First-principles data

At the r2SCAN on r2SCAN+rVV10 geometries level, the reaction Si-CH3 + HCl → Si-Cl + CH4 of one molecule with one Si-CH3 bond in OSG (SiCOH) with one methyl group per three Si atoms (modeled as Si30C10O55H30) (at the bond with the lowest-energy activated complex found) (remark: barely checked against measurements; the glass is a bond-switching model; probably about 0.2 eV too low, to judge by coupled cluster on molecules) shows an activation barrier (from the molecule's lowest state beside the bond) of 1.94 eV.

According to HSE06-D3(BJ)//r2SCAN+rVV10 with a ωB97M-V cluster correction, the etch step (*Si)3SiH + Cl2(g) → (*Si)3SiCl + HCl(g) (Cl2 replacing H) on Si(111), with one H on each top Si atom (1.15 nm² cell) (remark: r2SCAN+rVV10 missed its lab check on barriers; a lower path may exist) has an activation barrier (from the adsorbed state) of 0.78 eV, a transition-state energy (relative to the separated reactants) of 0.63 eV, a reverse barrier (from the adsorbed products) of 3.57 eV and an overall barrier (largest rise from any state to a later one, desorption included) of 0.78 eV.

At the HSE06-D3(BJ)//r2SCAN+rVV10 level, the reaction O-[C3H9Si]* + Ru(acac)3 → O-Ru(acac)2* + [C3H9Si]acac (Ru(acac)3 = tris(acetylacetonato)ruthenium) at a full inhibitor layer of (dimethylamino)trimethylsilane (bound by SiMe3(NMe2) + H* → SiC3H9* + C2H7N; 2.8 per nm²) on amorphous SiO2 with 4.1 OH per nm² (1.45 nm² cell) (remark: not checked against measurements; crowded by its periodic images; from a constrained structure, not a true saddle; one patch of a glass that a learned potential made; the slab has a lower form) shows an activation barrier (from the adsorbed state) of 4.51 eV.

At the RPBE//r2SCAN+rVV10 level, the reaction PH3(g) → PH2* + H* (dissociative adsorption) at two neighbouring atoms of a step's edge (bare Si and bare Si) on stepped (000-1) surface of 4H-SiC (bilayer step height), all other surface sites capped by H (lateral cell area of 2.62 nm²) (remark: r2SCAN+rVV10 missed its lab check on barriers; a barrierless path may exist; a spin crossing wasn't calculated) shows an activation barrier (from the adsorbed state) of 0.30 eV and a reverse barrier of 2.53 eV.

At the ωB97M-V//r2SCAN+rVV10 level, the etch step (*Ge)SiF3 + HF(g) → *GeH + SiF4(g) (HF breaking the last Si-Ge back bond; once the site has reacted with 2 HF) on Si0.5Ge0.5(100) 2×1 with a single H bonded to each dimer atom (reactant-state bonds at one Si centre: r(Si–F) = 1.58/1.59/1.59 Å, r(Si–Ge) = 2.37 Å, cell area = 1.22 nm²) (remark: r2SCAN+rVV10 missed its lab check on barriers; one random arrangement of the alloy) shows an activation barrier (from the adsorbed state) of 1.64 eV, a transition-state energy (relative to the separated reactants) of 1.38 eV and a reverse barrier (from the adsorbed products) of 2.98 eV.

According to RPBE//r2SCAN+rVV10, the reaction O-AlMe(OiPr)* → O-AlHMe* + Me2C=O (β-hydride elimination; following O-H* + AlMe2(OiPr) → O-AlMe(OiPr)* + CH4; the grafted Al is bonded to one O and one OH of the surface) on hydroxylated α-Al2O3(0001) surface (15.3 bridging OH nm⁻²) (lateral cell area of 1.37 nm²) (remark: not checked against measurements; a lower path may exist) has an activation barrier of 2.32 eV, a reverse barrier (from the adsorbed products) of 0.71 eV and an overall barrier (largest rise from any state to a later one, desorption included) of 2.32 eV.

According to rev-vdW-DF2//r2SCAN+rVV10, the etch step (*N)2(*NH)SiF + H2O(g) → (*N)2SiF(OH)···*NH2 (H2O adding across the Si-N back bond (to *NH); biaxially strained by +4%) on β-Si3N4(0001) with a mixed termination of 6.0 NH2 nm⁻² and 6.0 NH nm⁻² (1.62 nm² slab model) (remark: r2SCAN+rVV10 missed its lab check on barriers) has an activation barrier (from the adsorbed state) of 1.43 eV, a transition-state energy (relative to the separated reactants) of 1.02 eV and a reverse barrier of 0.56 eV.

According to HSE06-D3(BJ)//r2SCAN+rVV10 with a ωB97M-V cluster correction, the reaction C2H2(g) → C2H2* (addition to dangling bonds; one C atom bonds to each site) at the two atoms of one dimer (bare Ge and bare Ge) on otherwise H-passivated Ge(001)-2×1 surface (lateral cell area of 2.56 nm²) (remark: r2SCAN+rVV10 missed its lab check on barriers) has an activation barrier (from the adsorbed state) of 0.48 eV, a transition-state energy (relative to the separated reactants) of -0.06 eV and a reverse barrier of 2.00 eV.

According to optB88-vdW//r2SCAN+rVV10, the reaction OH* + ethanedithiol → C2H5S2* + H2O (ethanedithiol = 1,2-ethanedithiol) on amorphous HfO2 with 6.7 OH per nm² (1.19 nm² cell) (remark: r2SCAN+rVV10 missed its lab check on barriers; a lower path may exist; one patch of a glass that a learned potential made) has an activation barrier (from the adsorbed state) of 0.61 eV and a transition-state energy (relative to the separated reactants) of -0.67 eV.

At the optB88-vdW//r2SCAN+rVV10 level, the reaction C3H9OSi* + H* → C3H10OSi at a full inhibitor layer of (dimethylamino)trimethylsilane (bound by SiMe3(NMe2) + H* → SiC3H9* + C2H7N; 2.5 per nm²) on amorphous Si2N2O (1.7 NH2/nm², 3.4 OH/nm², 3.4 NH/nm²) (slab cell with a surface area of 1.18 nm²) (remark: r2SCAN+rVV10 missed its lab check on layers' densities and losses; from a constrained structure, not a true saddle; its edge-sharing tetrahedra may be unusually reactive; one patch of a glass that a learned potential made; the slab has a lower form) shows an activation barrier of 3.47 eV.